Computed values

According to PBEsol, PtSnS (Pca21, orthorhombic) has an electron effective mass of 0.21 m0.
At the rVV10 level, HfSn2S4Se2 (C2/m, monoclinic) (remark: doubtful: the gap is so narrow that the bands may be inverted) shows an electron effective mass of 0.88 m0.
At the PBEsol level, Al3In2GaP4As2 (Cm, monoclinic) shows an electron effective mass of 0.13 m0.
At the r2SCAN+rVV10 level, WMoSeTe3 (Pmn21, orthorhombic) shows an electron effective mass of 0.58 m0.
According to PBEsol, CdAl4SbP3Se (Pm, monoclinic) (remark: doubtful) has an electron effective mass of 0.36 m0.
According to PBEsol, scandium orthovanadate (Cmcm, orthorhombic) has an electron effective mass of 1.07 m0.
According to vdW-DF-cx, Cu2La2O2SSe (P4mm, tetragonal) (remark: doubtful) has an electron effective mass of 0.72 m0.
According to mTASK, BeZnS2 (Pmc21) has an electron effective mass of 0.38 m0.
According to r2SCAN+D3(BJ), BiSb3S2Se2Te2 (Pm, monoclinic) (remark: doubtful: the gap is so narrow that the bands may be inverted) has an electron effective mass of 0.18 m0.
At the LDA level, YAgS2 (P2/m, monoclinic) shows an electron effective mass of 0.29 m0.
At the PBEsol level, SbNO (Cc, monoclinic) shows an electron effective mass of 0.47 m0.
At the PBEsol level, Ba8N4BrClI2 (P2/m, monoclinic) (remark: doubtful: it relaxed to a cell whose proportions differ from the given one's by over 8%) shows an electron effective mass of 0.55 m0.
At the PBEsol level, Mg2NbN3 (C2/c) shows an electron effective mass of 0.59 m0.
At the OFR2 level, SnC5Si2 (I-4, tetragonal) shows an electron effective mass of 0.59 m0.
According to MGGAC, SrGe2As2 (R-3m, rhombohedral) (remark: doubtful: the gap is so narrow that the bands may be inverted) has an electron effective mass of 0.25 m0.
At the HSE06 level, RbKZnSi (Amm2) shows an electron effective mass of 0.76 m0.
At the rev-vdW-DF2 level, Sn3S4Se2 (C2/m, monoclinic) (remark: doubtful) shows an electron effective mass of 0.36 m0.
At the PBEsol level, Y2C3N6 (C2/m, monoclinic) shows an electron effective mass of 0.78 m0.
According to rVV10, Nb3TeI7 (P3m1, trigonal) has an electron effective mass of 0.84 m0.
According to PBEsol, Cd5ZnS2Se4 (P31m, trigonal) has an electron effective mass of 0.08 m0.
At the WC level, Cs4RhO4 (I4/m, tetragonal) (remark: not the ground state) shows an electron effective mass of 2.69 m0.
According to HSE12, Cu2Al2Se2TeS (P1, triclinic) has an electron effective mass of 0.22 m0.
According to WC, Rb8SeSTe2 (P2/m, monoclinic) has an electron effective mass of 0.30 m0.
According to r²SCAN, a sheet of Mo2S2SeTe (Pm, monoclinic) (3 layers) (remark: doubtful: the gap is so narrow that the bands may be inverted) has an electron effective mass of 0.57 m0.
At the PBEsol level, scheelite-type YAsO4 (I41/a) shows an electron effective mass of 0.48 m0.
According to rVV10, a sheet of AlGeTe3 (P-31m) (1 layer) has an electron effective mass of 0.09 m0.
According to r2SCAN+D3(BJ), a sheet of stannic sulfide (R-3m, rhombohedral) (1 layer) has an electron effective mass of 0.37 m0.
According to r2SCAN+D3(BJ), diindium trisulfide (Cmc21, orthorhombic) has an electron effective mass of 0.18 m0.
According to LMBJ, SrCaGeS4 (Fdd2) has an electron effective mass of 0.65 m0.
At the LDA level, ordered AgSe0.5S1.5 (Cc, monoclinic) shows an electron effective mass of 0.40 m0.
According to r2SCAN+D3(BJ)-ATM, a sheet of In5Ga3Te4Se4 (Cm, monoclinic) (1 layer) has an electron effective mass of 0.32 m0.
According to r²SCAN, Ag2CdSiSSe3 (Cm, monoclinic) has an electron effective mass of 0.14 m0.